CrVO4-type TiPO4 (space group Cmcm); r²SCAN+rVV10; magnetic moment 0.00 μB per atom
YMnAl (space group P4/nmm); r2SCAN meta-GGA; magnetic moment 0.00 μB per atom
Rb2AgNiF5 (space group P4/mmm); r²SCAN+U; magnetic moment 0.00 μB per atom
InP3 (space group R-3m); r2SCAN meta-GGA; magnetic moment 0.00 μB per atom
Li2ZrS3 (space group P21/m); DFT (PBE); magnetic moment 0.00 μB per atom
TaWC2 (space group P63/mmc); r2SCAN meta-GGA; magnetic moment 0.00 μB per atom
TlCuOF (space group Ima2); r2SCAN meta-GGA; magnetic moment 0.00 μB per atom
CsAgBr2 (space group Cmcm); DFT (PBE); magnetic moment 0.00 μB per atom
ordered Rb0.75K1.25S (space group P-43m); r2SCAN meta-GGA; magnetic moment 0.00 μB per atom
Ga6P7H3 (space group R3); r2SCAN meta-GGA; magnetic moment 0.00 μB per atom
Fe2O(OH)2Cl2 (space group C2/m); r²SCAN+rVV10; magnetic moment 0.00 μB per atom
KPt3Ge2 (space group Cmcm); r2SCAN meta-GGA; magnetic moment 0.00 μB per atom
VOF2 (space group P4mm); r²SCAN+rVV10; magnetic moment 0.00 μB per atom
FeCrVO7 (space group Pm); DFT (PBE); magnetic moment 0.00 μB per atom
MoReCl7 (space group P21/c); r²SCAN+U+rVV10; magnetic moment 0.00 μB per atom
CuGaI4 (space group I-42m); r²SCAN+rVV10; magnetic moment 0.00 μB per atom
CsBa2CrTe4 (space group C2221); r2SCAN meta-GGA; magnetic moment 0.00 μB per atom
LiIrTe2 (space group P-3m1); r²SCAN+rVV10; magnetic moment 0.00 μB per atom
BaCrSe3 (space group P21); r²SCAN+rVV10 (remark: the magnetic order is undecided); magnetic moment 0.60 μB per atom
Tl2TiF6 (space group P-3m1); HSE06 hybrid DFT; magnetic moment 0.00 μB per atom
Co4Ni (space group P4/mmm); r2SCAN meta-GGA; magnetic moment 1.66 μB per atom
Li3MgO(PO4) (space group Pna21); r2SCAN meta-GGA; magnetic moment 0.00 μB per atom
Hf8Pd11 (space group C2/m); r2SCAN meta-GGA; magnetic moment 0.00 μB per atom
Ba2YInTe5 (space group Cmc21); DFT (PBE); magnetic moment 0.00 μB per atom